First-principles data

amorphous InGaZnO4 of low density (4.75 g/cm³), In atom (bonded to 4 O; 2.71 Å from the defect) at interstitial H (charge -1; as a hydroxyl; nearest metals Zn at 2.5 Å, In at 2.7 Å, In at 2.7 Å, Ga at 2.9 Å and Ga at 3.6 Å) by LAK on r2SCAN geometries (remark: such values missed their lab check, which had only other elements; a learned potential made the glass; it may ionize in a larger cell; metals trap two of the electrons, and in HSE06 such forms are almost never as stable as charge +1) -> ¹¹⁵In C_Q -260 MHz